DFT results

With r²SCAN shifted to the HSE06 gap, we obtain for BaGd2CuO5 (Pnma) a static refractive index n(0) of 2.05, an optical dielectric constant of 4.18, an optical constant n at 589 nm of 2.10, a zero-frequency electronic birefringence Δn(0) of 0.086, a birefringence value (Δn) at λ = 589 nm of 0.112 and a constringence of 26.
With HSE06, we obtain for C<sub>4</sub>H<sub>12</sub>Cl<sub>4</sub>S<sub>2</sub>Sn (P2<sub>1</sub>/c, monoclinic) a computed energy band gap of 3.83 eV.